{"formula": "tetragonal TiZrSi", "sg": "P4/nmm", "xc": "PBEsol", "volume [Å³ per atom]": 17.4}